Calculated properties

The C_O–Ta_Hf pair in monoclinic HfO₂ (charge -2, spin 1/2, on the O site with 4 Hf at a mean 2.20 Å, about C1 symmetry, nucleus: Ta with 1 C at 2.03 Å and 6 O at 2.08 to 2.28 Å, part of the defect and with the most spin) was studied in PBEsol on HSE06 geometries, where its net spin within the atom's Voronoi cell equals 0.423 electrons.

B on C's site next to Cl on C's site in 4H-SiC [P63mc] (4H polytype, charge -1, spin 1/2, on the hexagonal site of C and the quasi-cubic site of C, about C1 symmetry, nucleus: C with 4 Si at 1.84 to 1.90 Å, 1.84 Å from the atom with the most spin) was studied in HSE06 hybrid DFT, where its ¹³C Fermi contact term a equals 35.5 MHz, its dipolar part of the ¹³C hyperfine interaction, (A∥ − A_iso)/2 equals 2.25 MHz, its net spin within the atom's Voronoi cell equals 0.034 electrons, its s contribution to the site's PAW-sphere spin magnetisation equals 0.005 electrons and its N_p↑ − N_p↓ in the atom's PAW sphere equals 0.007 electrons.

A Co atom (in C5H5Co; bonded to 5 C, and to 3 Co of the surface) of the adsorbed product of the step Co(C5H5)(CO)* → Co(C5H5)* + CO* (earlier: CoCp(CO)2 dissociates at its bond to CO) on bare Co(0001) (coverage 1.19 per nm²) was studied in r2SCAN ΔSCF on r2SCAN+rVV10 geometries (remark: its lab check passed, but had no case like this; the product may have lower forms; about the mean of a spin-split line; less sure for a transition metal in a compound), where its Co 2p3/2 CLS relative to the substrate component equals 0.06 eV, its initial-state Co 2p3/2 chemical shift referenced to the substrate signal equals -0.12 eV and its relaxation contribution to the Co 2p3/2 chemical shift with respect to the substrate peak equals 0.18 eV.

Within LAK on r2SCAN geometries, a Ga atom (bonded to 4 O at 1.82 to 1.85 Å) in amorphous InGaZnO_x (In/Ga/Zn molar ratio 3/2/1) (quenched structure 5, no defects) (remark: such values missed their lab check; a learned potential made the glass) is found to have a ⁷¹Ga C_Q of -7.4 MHz.

gaseous AlCl3(C2H4) (name: trichloro(ethylene)aluminium) was studied in G0W0@ωB97X-D3(BJ)//ωB97X-D3(BJ), where its vertical ionization energy from occupied level 1 (counted from the HOMO, degenerate levels as one) equals 11.5 eV.

Within r2SCAN ΔSCF on r2SCAN+rVV10 geometries, an O atom (bonded to C) of intact adsorbed CO on bare (101) surface of anatase TiO₂ (coverage = 0.86/nm2) (remark: less sure, as electrons probably drifted into a level that the hole pulls down) is found to have a binding energy E_b of the oxygen 1s level with respect to the vacuum level of the surface without adsorbates (calibrated to one measured line) of 541.24 eV, an O 1s CLS relative to the substrate component of 5.66 eV and a relaxation contribution to the O 1s chemical shift with respect to the substrate peak of 2.42 eV.

CH₂C on Rh(100) was studied in rev-vdW-DF2, where its smallest bond length between C of the adsorbate and Rh of the surface equals 2.09 Å, its internal C-C bond length of the adsorbate equals 1.42 Å and its internal C-H bond length of the adsorbate equals 1.10 Å.

The etch step *GaF3 + HCl(g) → *GaF3-Cl + H (on 1 O), where Cl is shared with Ga (HCl splitting its H-Cl bond) on fluorinated β-Ga₂O₃(010) slab with a terminal F density of 2.9 nm⁻² and a bridging F density of 8.7 nm⁻² (simulation cell of 1.37 nm²) was studied in HSE06-D3(BJ)//r2SCAN+rVV10 (remark: not checked against measurements; other bonds change too; the product isn't quite the equation's; the surface is metastable, as it has a lower form), where its reverse activation barrier equals 1.83 eV.

the aqueous cleavage of the Si-Ge bond of Si(OH)2-Ge on an edge of a ten-atom cage cut from silicon and capped with H, as on a (100) face, with Si elsewhere (a cluster model of SiGe) by water (3 further explicit waters, in pure water, associative path) was studied in B3LYP-D4/C-PCM (remark: this method missed its lab check; ωB97M-V's barriers for Ge and SiGe are far above those from measured etch rates), where its ΔG at 25 °C from the lower to the upper of the two points defining the ωB97M-V barrier equals 63.4 kJ mol⁻¹.

Within HSE06 hybrid DFT, missing O atom near the interface of amorphous HfO₂ with amorphous Al₂O₃ (at a depth of 5.5 Å in amorphous HfO₂ from interface 1) (remark: one site in one model; a metastable level; this method missed its lab check) is found to have an E_t − E_v (+1/0), a-HfO₂ of 4.15 eV.

Within r2SCAN+rVV10 on rev-vdW-DF2 geometries, an ordered monolayer of the carboxylic acid C3H6O2 (R-COOH → RCOO* + ½ H2, R = ethyl) on bare Ag(111) substrate (packing density 3.97 molecules/nm², 2 per supercell) (remark: not checked against measurements) is found to have a grafting energy per molecule from the vapour onto the ungrafted surface (favourable when negative) of -0.61 eV and a work function of the surface without the monolayer of 4.55 eV.

the exit-channel complex of the protolysis Rh(CH₂CHCH₂)(CO)₂(g) + CH₃SH(g) → Rh(CH₃S)(CO)₂(g) + CH₃CHCH₂(g) (singlet state) was studied in r2SCAN-D4//ωB97X-D3(BJ) (remark: not checked against measurements), where its H − H(separated reactants) at 298 K equals -66.9 kJ mol⁻¹.

Within rev-vdW-DF2, the band of the Si-O stretch of O bonded to Hf and Si (one mode per cell) at the reacting site after the step Hf-O-H* + GaMe3 → Hf-O-GaMe2* + CH4 (earlier: HfCl4 binds at O-H and loses Cl as HCl, then H2O replaces the grafted group's Cl with OH, releasing HCl (three times)) on OH-terminated α-cristobalite SiO₂(101) with 4.9 single Si-OH groups per nm² (in-plane cell area of 1.6 nm²) (remark: such values missed their lab check in r2SCAN+rVV10; the product may have lower forms) is found to have a wave number (harmonic) of 1003 cm⁻¹.

Within transition-state theory with Eckart tunneling on ωB97M-V//ωB97X-D3(BJ), the gas-phase reaction Mo(cyclo[CH2CHCHCHCHCHCH])(CO)2 + Si(OH)(CH3)(OSiH3)2 → MoH(cyclo[CH2CHCHCHCHCHCH])(OSi(CH3)(OSiH3)2)(CO)2 (second reactant: a molecular model of a silanol beside a methyl; surface modeled: a low-k organosilicate) (remark: not checked against measurements) is found to have a base-10 logarithm of the limiting high-pressure rate constant k_∞ in cm³ molecule⁻¹ s⁻¹ at 100 °C of -16.7, a base-10 logarithm of the limiting high-pressure rate constant k_∞ in cm³ molecule⁻¹ s⁻¹ at 200 °C of -16.8, a base-10 logarithm of the limiting high-pressure rate constant k_∞ in cm³ molecule⁻¹ s⁻¹ at 300 °C of -16.8 and a base-10 logarithm of the limiting high-pressure rate constant k_∞ in cm³ molecule⁻¹ s⁻¹ at 400 °C of -16.8.

Within r2SCAN meta-GGA, mode I cleavage on (110) in NaCl [Fm3̄m] (cleaved between atomic layers 1.98 Å apart, each surface terminated by both Na and Cl) is found to have an unrelaxed separation energy at an opening displacement of 0.15 Å of 0.020 J m-2 and an unrelaxed separation energy at an opening displacement of 0.64 Å of 0.223 J m-2.

Within PBEsol ΔSCF on HSE06 geometries, an O atom (bonded to 2 Zr at 1.94 to 1.96 Å with an angle of 164°; 2.5 Å from the defect's centre; 3.3 Å into the amorphous ZrO2 from the interface) at an O vacancy (charge +1; spin moment 1 μB; 5.7 Å into the amorphous ZrO2 from the interface) in a stack of a-ZrO₂ on a-Al₂O₃ (remark: atoms' shifts narrowly missed their lab check; one small model of the interface) is found to have an O 1s initial-state shift with respect to the average binding energy in the interior of the amorphous ZrO₂ without the defect of 0.06 eV and a total minus initial-state O 1s BE shift, both measured from the mean line inside the amorphous ZrO₂ with the defect absent of -0.03 eV.

Within r2SCAN-D4//ωB97X-D3(BJ), the reactant complex of the gas-phase ligand exchange TaH3Cl2 + BH3 → TaH4Cl + BH2Cl (singlet) (remark: not checked against measurements) is found to have a H − H(separated reactants) at 298 K of -213.6 kJ mol⁻¹.

The reaction NH2* + H2S → SH* + NH3 (surface group's replacement) on amorphous Si3N4 with 4.3 NH2 and 4.3 NH per nm² (in-plane supercell area of 1.16 nm²) was studied in r2SCAN+rVV10 (remark: one patch of a glass that a learned potential made), where its ΔZPE‡ relative to the adsorbed pre-reaction complex equals 0.12 eV, its ΔE_ZPE of the TS, referenced to infinitely separated reactants equals 0.17 eV and its change in zero-point energy upon adsorption, before any reaction equals 0.05 eV.

Within r2SCAN+rVV10, (2,4-dimethylpentadienyl)(ethylcyclopentadienyl)ruthenium adsorbed on bare Mo(110) (non-dissociative adsorption, θ = 0.89 nm⁻²) (remark: partly dissociated, with a bond stretched by over 18%) is found to have an E_def,surf of 0.33 eV.

An O atom (bonded to 2 In and 2 Zn; 3.76 Å from the defect) at an O vacancy holding two H (charge +2; as one H on metal and a hydroxyl; the missing O was bonded to 3 In; nearest metals In at 2.0 Å, In at 2.1 Å, In at 2.3 Å, Zn at 3.4 Å and In at 3.6 Å) in a-In-Zn-O (cation ratio In:Zn = 5:1) was studied in r2SCAN meta-GGA (remark: such values missed their lab check; a learned potential made the glass), where its nuclear quadrupole coupling constant C_Q of ¹⁷O equals 1.33 MHz and its asymmetry parameter of the nuclear quadrupole interaction equals 0.84.

Within r2SCAN meta-GGA, heavily doped AlAs (F-43m) with 3.12% substitution of As by S ([S] = 6.8×10²⁰ cm⁻³) (neutral dopants arranged periodically, fixed undoped r2SCAN cell, without spin-orbit interaction) (remark: the same calculation in HSE06 missed its lab check) is found to have an optical effective mass of the undoped host in the rigid-band approximation at the same electron concentration of 0.409 m0 and a bare plasma frequency ω_p of the pristine host under rigid-band n-type doping to the same carrier density of 1.52 eV.

Within binary-encounter-Bethe (BEB) theory on G0W0 levels//ωB97X-D3(BJ), gaseous SnClBr3 (name: tribromochlorotin) (remark: not checked against measurements) is found to have an electron energy at which the ionization cross section peaks of 62 eV.

Within r2SCAN+rVV10, a bilayer of boron phosphide on MoSSe (S-Mo-Se from the bottom) sliding from AbA Ba to AbA Cb stacking (site order bottom to top, uppercase = anion, coherently strained layers) (remark: not checked against measurements) is found to have an interlayer binding energy (in AbA Cb stacking) of 19.79 meV/Å², a sliding barrier (out of AbA Cb stacking) of 21.85 meV per unit cell, a sliding barrier per area (out of AbA Cb stacking) of 2.441 meV/Å², a sliding barrier (out of AbA Ba stacking) of 0.50 meV per unit cell and a peak interlayer shear stress (out of AbA Cb stacking) of 453 MPa.

Within rev-vdW-DF2, the reaction cyclo[C(CH3)(SiI3)CHCHCHCH]* → cyclo[C(CH3)(SiI2)CHCHCHCH]* + I* on Si-terminated ZrSi2(021) (axes c < a < b) is found to have a breaking Si-I bond distance at the TS of 3.06 Å, an abs(ν_imag) at the TS, rigid slab of 24 cm⁻¹, a net Bader charge of the adsorbate at the transition state of -1.65 e and a zero-point energy correction to the forward activation energy of -0.06 eV.